Calculated properties

Compound & Space group & System & Theory & Remark & Result \\
\hline
Pd1 Ta4 V4 & No. 8 & - & HSE06 & - & heat of formation -0.11 eV per atom \\
Al2 Rh1 W1 & No. 65 & - & PBEsol & - & incompressibility 205 GPa \\
Ru1 Sn1 & No. 221 & neutral Sn vacancy ($\mathrm{V_{Sn}}$), 32-atom cell, Sn-rich & MS-PBEl & doubtful: it includes the strain energy of another functional's geometry & formation energy E$_f$ 1.62 eV \\
scheelite-type barium tungsten oxide & No. 88 & - & HSE06 & - & calculated largest spacing between adjacent energy levels near the Fermi level 6.340 eV; calculated energy of the lowest unoccupied state relative to the highest occupied state 6.340 eV \\